Relaxed structures from a DFT study of N on As's site at the Ga core of the 30° Shockley partial in GaAs (F-43m)

They can include metastable forms and reference structures, such as a clean host or a free molecule. Learned potentials proposed many of the starting structures, and made any amorphous part.

The defect in the dipole's cell (As287Ga288N, charge +1, net moment 1 μB), relaxed in r2SCAN:
576
Lattice="21.4436 -19.6645 0.9696 20.3312 19.6645 -0.8532 0 0 16.0337" pbc="T T T"
As 12.493 9.409 -0.358
Ga 28.727 10.217 -0.288
As 17.198 6.136 -0.182
As 24.155 6.123 -0.151
Ga 26.459 6.939 -0.21
As 19.489 9.397 -0.164
As 26.428 9.388 -0.211
Ga 14.825 10.228 -0.24
Ga 21.806 10.208 -0.158
As 14.846 12.695 -0.22
Ga 24.115 13.476 -0.151
As 21.921 2.852 -0.066
Ga 17.267 3.684 -0.114
Ga 24.223 3.672 -0.09
Ga 19.518 6.943 -0.149
As 21.804 12.663 -0.124
Ga 17.182 13.493 -0.138
As 24.134 15.931 -0.077
As 17.24 15.951 -0.057
Ga 19.573 16.782 -0.026
As 12.971 -0.456 0.144
Ga 15.218 0.415 0.056
Ga 22.03 0.401 0.053
Ga 26.863 -2.856 0.249
Ga 12.989 -2.917 0.288
As 29.294 -6.934 0.407
As 31.652 -3.584 0.414
Ga 10.731 -6.305 0.468
Ga 31.62 -6.071 0.5
As 10.759 -3.896 0.476
As 8.396 -7.014 0.595
Ga 6.099 -2.906 0.719
Ga 34.007 -2.813 0.864
As 6.135 -0.431 0.858
Ga 3.895 0.44 0.963
As 41.195 -0.417 1.087
Ga 38.901 0.419 1.145
As 4.21 2.883 1.201
As 34.159 -0.378 1.275
Ga 6.574 3.685 1.267
As 6.632 6.143 1.369
As 32.183 2.968 1.537
Ga 34.472 3.743 1.505
As 34.519 6.187 1.521
Ga 8.978 6.928 1.558
Ga 29.934 6.933 1.629
Ga 11.325 10.252 1.62
As 11.427 2.81 1.685
As 13.689 6.132 1.724
As 29.909 9.388 1.668
As 9.58 -0.622 1.765
Ga 13.746 3.675 1.801
Ga 27.741 3.685 1.814
As 27.633 6.131 1.779
Ga 16.017 6.951 1.805
As 15.997 9.411 1.78
As 22.963 9.389 1.843
Ga 18.325 10.217 1.837
Ga 25.273 10.2 1.803
As 25.264 12.651 1.834
As 18.441 2.859 1.916
As 25.429 2.86 1.895
Ga 20.754 3.672 1.927
As 20.684 6.125 1.865
Ga 22.997 6.937 1.855
As 18.335 12.674 1.87
Ga 20.657 13.489 1.89
As 30.042 -0.41 1.969
Ga 25.517 0.409 2.028
As 20.702 15.946 1.971
Ga 23.02 16.774 1.955
As 16.284 -0.414 2.117
As 23.222 -0.418 2.058
Ga 11.765 0.395 2.077
Ga 18.583 0.41 2.076
As 18.667 -16.782 2.172
Ga 20.999 -15.957 2.155
As 21.091 -13.504 2.244
As 21.047 -3.684 2.193
Ga 16.412 -2.868 2.218
Ga 23.359 -2.869 2.197
Ga 16.487 -12.667 2.309
Ga 23.416 -12.687 2.257
As 16.5 -10.219 2.331
As 23.443 -10.23 2.288
Ga 18.809 -9.404 2.289
Ga 25.769 -9.418 2.333
As 18.79 -6.952 2.273
As 25.764 -6.96 2.309
Ga 14.158 -6.16 2.349
Ga 21.102 -6.137 2.258
As 14.119 -3.706 2.306
As 28.05 -3.682 2.293
Ga 30.367 -2.824 2.332
Ga 32.174 0.662 2.35
Ga 28.089 -6.139 2.383
Ga 9.556 -3.011 2.407
As 30.446 -10.259 2.485
Ga 11.877 -9.444 2.461
As 11.863 -7.002 2.492
As 32.791 -6.934 2.539
Ga 7.237 -6.207 2.614
As 7.251 -3.762 2.67
Ga 7.487 0.411 2.747
Ga 35.133 -6.153 2.755
As 35.192 -3.696 2.842
Ga 37.545 -2.89 2.933
As 2.817 -0.424 2.97
Ga 0.531 0.422 3.026
As 37.784 -0.436 3.141
Ga 35.507 0.371 3.233
As 7.788 2.825 3.261
As 35.606 2.857 3.453
Ga 33.386 6.992 3.546
Ga 10.165 3.585 3.61
Ga 31.083 3.828 3.613
As 10.16 6.071 3.596
As 31.064 6.241 3.657
Ga 12.49 6.931 3.702
As 12.491 9.406 3.652
Ga 28.752 10.194 3.7
As 14.933 2.856 3.849
As 28.851 2.852 3.831
As 17.192 6.131 3.828
Ga 26.476 6.943 3.796
As 19.49 9.397 3.844
As 26.441 9.392 3.793
Ga 14.825 10.22 3.777
As 14.844 12.683 3.804
As 21.945 2.856 3.935
Ga 17.261 3.676 3.9
Ga 24.254 3.671 3.902
As 24.172 6.123 3.853
Ga 19.516 6.941 3.861
Ga 21.809 10.211 3.852
As 21.815 12.668 3.883
Ga 17.177 13.488 3.88
Ga 24.13 13.485 3.856
As 24.176 15.945 3.929
Ga 28.917 0.376 3.995
As 17.23 15.945 3.971
Ga 19.559 16.775 3.992
As 19.778 -0.414 4.072
As 26.634 -0.425 4.07
Ga 15.062 0.411 4.09
Ga 22.074 0.406 4.057
As 22.153 -16.78 4.156
Ga 17.565 -15.958 4.221
Ga 24.491 -15.954 4.175
As 17.583 -3.687 4.219
As 24.532 -3.693 4.225
Ga 19.885 -2.866 4.189
As 12.736 -0.436 4.199
As 17.634 -13.501 4.292
As 24.574 -13.5 4.265
Ga 19.944 -12.681 4.26
Ga 26.908 -12.688 4.331
As 19.963 -10.225 4.29
Ga 15.351 -9.408 4.347
Ga 22.28 -9.41 4.289
As 15.331 -6.961 4.339
As 22.265 -6.956 4.272
Ga 17.635 -6.138 4.279
Ga 24.585 -6.147 4.298
Ga 12.942 -2.885 4.299
Ga 26.847 -2.87 4.261
As 13.053 -10.239 4.431
As 26.945 -10.226 4.352
As 29.295 -6.937 4.412
As 31.656 -3.586 4.404
Ga 29.28 -9.412 4.462
Ga 10.674 -6.145 4.483
Ga 31.624 -6.071 4.504
As 10.639 -3.665 4.499
As 8.393 -7.016 4.594
Ga 6.168 -2.909 4.723
Ga 34.034 -2.849 4.847
As 6.404 -0.442 4.818
Ga 32.259 0.662 4.845
Ga 4.075 0.415 4.936
As 41.146 -0.425 5.125
Ga 38.864 0.419 5.194
As 4.228 2.873 5.198
As 34.372 -0.432 5.257
Ga 6.582 3.674 5.26
As 6.639 6.136 5.366
Ga 34.506 3.766 5.471
As 34.538 6.202 5.534
As 32.226 2.987 5.61
Ga 8.981 6.927 5.559
Ga 11.324 10.254 5.628
As 11.384 2.785 5.715
As 13.677 6.115 5.737
Ga 29.914 6.99 5.694
As 29.901 9.426 5.707
Ga 13.724 3.651 5.818
Ga 27.69 3.683 5.826
As 27.629 6.134 5.798
Ga 16.009 6.939 5.816
As 15.995 9.4 5.793
As 22.967 9.384 5.85
Ga 18.324 10.21 5.846
Ga 25.278 10.191 5.812
As 25.261 12.641 5.847
As 18.458 2.862 5.92
As 25.399 2.853 5.926
Ga 20.776 3.673 5.932
As 20.691 6.124 5.87
Ga 23.005 6.932 5.859
As 18.339 12.667 5.879
Ga 20.66 13.487 5.896
As 30.262 -0.348 5.964
Ga 18.603 0.412 6.048
As 20.71 15.944 5.975
Ga 23.028 16.78 5.951
As 16.31 -0.417 6.064
As 23.216 -0.42 6.091
Ga 25.511 0.402 6.068
As 18.705 -16.783 6.212
Ga 21.022 -15.953 6.182
As 21.046 -3.683 6.209
Ga 16.416 -2.87 6.211
Ga 23.357 -2.871 6.211
As 21.095 -13.498 6.257
Ga 16.507 -12.658 6.312
Ga 23.416 -12.676 6.269
As 16.506 -10.211 6.344
As 23.448 -10.22 6.297
Ga 18.814 -9.399 6.3
Ga 25.774 -9.408 6.344
As 18.791 -6.948 6.288
As 25.775 -6.949 6.317
Ga 14.164 -6.159 6.344
Ga 21.103 -6.136 6.271
As 14.123 -3.707 6.284
As 28.077 -3.661 6.294
Ga 30.398 -2.784 6.32
Ga 11.626 0.383 6.272
Ga 11.883 -9.443 6.435
As 11.869 -7.003 6.433
Ga 28.103 -6.125 6.387
As 30.446 -10.26 6.492
As 32.786 -6.932 6.549
Ga 7.238 -6.236 6.63
Ga 9.523 -3.012 6.623
As 7.229 -3.79 6.713
Ga 35.126 -6.149 6.774
As 35.172 -3.688 6.871
As 2.858 -0.417 6.915
Ga 7.345 0.432 6.946
Ga 37.523 -2.878 6.954
Ga 0.567 0.423 6.993
As 37.704 -0.417 7.195
As 9.513 -0.617 7.253
Ga 35.421 0.46 7.295
As 7.75 2.852 7.286
As 35.595 2.911 7.466
Ga 10.144 3.603 7.631
As 10.151 6.084 7.607
Ga 33.385 7.006 7.558
Ga 31.095 3.744 7.677
As 31.086 6.186 7.676
Ga 12.486 6.935 7.71
As 12.491 9.41 7.659
Ga 28.74 10.192 7.737
As 17.199 6.136 7.835
Ga 26.469 6.932 7.813
As 26.435 9.381 7.809
Ga 14.825 10.222 7.787
As 14.847 12.688 7.816
Ga 29.045 0.449 7.945
As 14.954 2.854 7.853
As 28.838 2.886 7.851
Ga 17.27 3.684 7.9
Ga 24.255 3.67 7.937
As 24.165 6.12 7.87
Ga 19.521 6.943 7.867
As 19.491 9.396 7.852
Ga 21.808 10.206 7.857
As 21.806 12.661 7.892
Ga 17.183 13.491 7.885
Ga 24.117 13.474 7.864
As 24.136 15.929 7.939
As 21.943 2.854 7.957
As 17.24 15.949 7.972
Ga 19.574 16.781 7.998
As 19.738 -0.411 8.088
As 26.741 -0.409 8.062
Ga 15.217 0.415 8.072
Ga 22.042 0.402 8.074
As 22.168 -16.781 8.176
Ga 24.504 -15.957 8.184
Ga 17.576 -15.95 8.24
As 17.568 -3.68 8.23
As 24.549 -3.681 8.232
Ga 19.873 -2.862 8.199
As 12.97 -0.457 8.159
As 17.637 -13.495 8.304
As 24.579 -13.501 8.268
Ga 19.948 -12.676 8.271
Ga 26.915 -12.697 8.335
As 19.97 -10.221 8.299
Ga 22.286 -9.405 8.299
As 22.275 -6.95 8.281
Ga 17.624 -6.134 8.29
Ga 24.595 -6.137 8.305
Ga 12.989 -2.919 8.304
Ga 26.869 -2.86 8.26
As 13.034 -10.213 8.442
As 26.947 -10.232 8.359
Ga 15.343 -9.403 8.356
As 15.317 -6.954 8.35
As 29.291 -6.938 8.421
As 31.634 -3.586 8.415
Ga 29.28 -9.414 8.47
Ga 10.733 -6.308 8.484
Ga 31.618 -6.074 8.516
As 10.759 -3.899 8.492
As 8.402 -7.032 8.615
Ga 6.101 -2.909 8.733
Ga 33.987 -2.831 8.868
As 6.135 -0.433 8.875
Ga 3.897 0.44 8.982
As 41.203 -0.418 9.118
Ga 38.913 0.421 9.178
As 4.211 2.884 9.22
As 34.198 -0.378 9.275
Ga 6.575 3.686 9.284
As 6.632 6.144 9.387
Ga 34.518 3.769 9.511
As 34.529 6.207 9.548
Ga 8.978 6.929 9.576
Ga 11.325 10.254 9.638
As 11.427 2.809 9.7
As 13.689 6.132 9.739
Ga 29.934 6.94 9.716
As 29.91 9.392 9.726
As 9.581 -0.623 9.779
As 32.206 3.077 9.779
Ga 13.745 3.675 9.815
As 27.634 6.135 9.817
Ga 16.018 6.948 9.823
As 16 9.407 9.801
Ga 25.274 10.199 9.82
As 25.265 12.65 9.849
As 18.442 2.859 9.93
Ga 20.755 3.673 9.94
Ga 27.745 3.691 9.896
As 20.685 6.125 9.88
Ga 22.997 6.937 9.871
As 22.964 9.389 9.858
Ga 18.327 10.215 9.854
As 18.338 12.672 9.889
Ga 20.66 13.488 9.907
Ga 25.546 0.408 10.046
As 25.438 2.86 9.953
As 20.706 15.944 9.99
Ga 23.024 16.774 9.972
As 16.282 -0.414 10.132
As 23.242 -0.414 10.077
As 30.086 -0.399 10.064
Ga 11.765 0.395 10.092
Ga 18.581 0.41 10.09
As 18.684 -16.782 10.242
Ga 21.011 -15.956 10.2
As 21.053 -3.68 10.212
Ga 16.412 -2.867 10.235
Ga 23.367 -2.866 10.216
Ga 32.212 0.712 10.19
As 21.095 -13.501 10.268
Ga 16.501 -12.657 10.321
Ga 23.419 -12.684 10.278
As 16.505 -10.211 10.348
As 23.446 -10.226 10.307
Ga 18.815 -9.399 10.305
As 25.769 -6.953 10.327
As 18.794 -6.947 10.291
Ga 21.107 -6.133 10.276
As 14.119 -3.705 10.324
As 28.059 -3.672 10.31
Ga 25.772 -9.413 10.352
Ga 14.158 -6.159 10.368
Ga 28.095 -6.134 10.398
Ga 9.557 -3.012 10.423
Ga 30.384 -2.837 10.357
As 30.446 -10.256 10.504
Ga 11.878 -9.442 10.48
As 11.863 -7 10.51
As 32.788 -6.929 10.558
Ga 7.238 -6.209 10.627
As 7.252 -3.763 10.683
Ga 35.125 -6.135 10.78
Ga 7.489 0.411 10.762
As 35.168 -3.664 10.872
Ga 37.53 -2.883 10.953
As 2.823 -0.425 10.991
Ga 0.538 0.422 11.051
As 37.755 -0.426 11.167
Ga 35.492 0.43 11.249
As 7.792 2.826 11.276
As 35.523 2.889 11.528
Ga 10.168 3.586 11.626
As 10.162 6.072 11.612
Ga 33.381 7.005 11.578
As 31.086 6.195 11.745
Ga 12.492 6.931 11.718
As 12.493 9.408 11.668
Ga 28.741 10.216 11.731
As 17.192 6.129 11.844
Ga 26.467 6.949 11.825
As 26.435 9.398 11.814
Ga 14.824 10.224 11.793
As 14.844 12.692 11.819
As 14.931 2.856 11.864
As 28.914 2.884 11.924
Ga 17.258 3.674 11.913
Ga 24.232 3.674 11.93
As 24.164 6.126 11.873
Ga 19.514 6.94 11.876
As 19.491 9.396 11.86
Ga 21.808 10.211 11.866
As 21.817 12.668 11.899
Ga 17.178 13.493 11.895
Ga 24.131 13.486 11.871
As 24.179 15.945 11.944
As 21.93 2.855 11.954
Ga 31.219 3.767 11.979
As 17.227 15.951 11.984
Ga 19.558 16.777 12.008
As 19.773 -0.416 12.084
As 26.654 -0.416 12.098
Ga 15.06 0.411 12.106
Ga 22.067 0.405 12.065
Ga 28.926 0.425 12.061
As 22.169 -16.781 12.189
Ga 24.503 -15.952 12.2
As 17.581 -3.689 12.236
As 24.543 -3.686 12.245
Ga 19.883 -2.868 12.205
As 12.734 -0.435 12.215
Ga 17.523 -15.953 12.275
As 17.624 -13.502 12.312
As 24.578 -13.497 12.285
Ga 19.942 -12.682 12.281
As 19.96 -10.226 12.308
Ga 22.28 -9.409 12.308
As 22.269 -6.953 12.29
Ga 17.633 -6.141 12.297
Ga 24.591 -6.14 12.317
Ga 12.942 -2.884 12.316
Ga 26.862 -2.861 12.284
Ga 26.912 -12.685 12.35
As 26.947 -10.222 12.37
Ga 15.351 -9.412 12.366
As 15.33 -6.964 12.357
As 29.294 -6.931 12.431
As 31.638 -3.59 12.431
As 13.05 -10.233 12.452
Ga 29.281 -9.409 12.481
Ga 10.672 -6.142 12.501
Ga 31.623 -6.081 12.529
As 10.638 -3.662 12.516
As 8.388 -7 12.617
Ga 6.169 -2.907 12.737
As 6.41 -0.441 12.833
Ga 33.971 -2.79 12.858
Ga 4.083 0.415 12.953
As 41.136 -0.422 13.141
As 34.245 -0.31 13.243
Ga 38.85 0.423 13.213
Ga 32.2 1.065 13.157
As 4.239 2.872 13.217
Ga 6.591 3.675 13.277
As 6.643 6.138 13.383
Ga 34.158 3.668 13.519
N 32.224 3.036 13.588
As 34.467 6.124 13.555
Ga 8.984 6.929 13.576
Ga 11.328 10.254 13.645
As 11.386 2.786 13.732
Ga 29.913 7.012 13.728
As 29.894 9.442 13.728
Ga 13.725 3.651 13.834
As 13.677 6.115 13.753
As 27.626 6.141 13.818
Ga 16.01 6.939 13.832
As 15.996 9.4 13.806
Ga 25.27 10.198 13.829
As 18.446 2.859 13.936
As 25.378 2.856 13.944
Ga 20.758 3.673 13.947
Ga 27.665 3.687 13.872
As 20.684 6.125 13.887
Ga 22.995 6.936 13.877
As 22.962 9.388 13.867
Ga 18.325 10.211 13.861
As 25.258 12.646 13.864
As 18.34 12.668 13.892
Ga 20.662 13.488 13.911
As 30.268 -0.26 14.029
As 20.712 15.944 13.988
Ga 23.03 16.78 13.966
As 16.306 -0.419 14.079
As 23.195 -0.425 14.098
Ga 18.598 0.41 14.062
Ga 25.481 0.405 14.077
As 18.694 -16.783 14.235
Ga 21.018 -15.949 14.202
As 21.04 -3.692 14.225
Ga 16.414 -2.871 14.228
Ga 23.351 -2.876 14.227
As 21.095 -13.496 14.275
Ga 16.46 -12.718 14.33
Ga 23.419 -12.672 14.287
As 23.452 -10.214 14.315
Ga 18.792 -9.425 14.317
As 18.779 -6.967 14.304
As 25.788 -6.932 14.336
Ga 21.093 -6.148 14.288
As 14.122 -3.708 14.301
As 28.106 -3.618 14.32
Ga 11.627 0.384 14.29
As 16.478 -10.254 14.361
Ga 25.781 -9.397 14.362
Ga 14.163 -6.16 14.361
Ga 28.12 -6.097 14.409
Ga 30.448 -2.745 14.367
As 30.449 -10.258 14.509
Ga 11.878 -9.439 14.456
As 11.867 -7 14.451
As 32.789 -6.931 14.569
Ga 7.231 -6.22 14.648
Ga 9.524 -3.009 14.641
As 7.226 -3.779 14.731
Ga 35.121 -6.119 14.776
As 35.154 -3.644 14.866
As 2.859 -0.417 14.928
Ga 37.515 -2.869 14.963
Ga 0.568 0.422 15.004
Ga 7.347 0.432 14.963
As 37.661 -0.407 15.196
As 9.515 -0.616 15.272
Ga 35.365 0.463 15.34
As 7.754 2.852 15.305
As 35.479 2.913 15.446
Ga 31.272 3.611 15.353
Ga 10.146 3.603 15.649
As 10.153 6.083 15.624
As 31.105 6.091 15.629
Ga 33.363 7.002 15.569
Ga 12.488 6.934 15.727
As 28.923 2.9 15.804
As 14.952 2.854 15.872
Ga 28.96 0.464 15.976
As 19.729 -0.415 16.103
As 26.684 -0.409 16.068
As 22.176 -16.783 16.184
Ga 17.497 -15.951 16.219
Ga 24.51 -15.955 16.197
As 17.564 -3.686 16.246
As 24.545 -3.684 16.247
Ga 19.868 -2.867 16.214
As 17.616 -13.503 16.321
As 24.581 -13.5 16.283
Ga 19.935 -12.684 16.285
As 19.96 -10.229 16.315
Ga 22.279 -9.41 16.315
As 22.27 -6.955 16.297
Ga 17.619 -6.14 16.305
Ga 24.591 -6.139 16.322
Ga 26.917 -12.696 16.35
As 26.949 -10.23 16.376
Ga 15.336 -9.414 16.372
As 15.313 -6.962 16.366
As 13.028 -10.219 16.458
Ga 29.281 -9.412 16.486
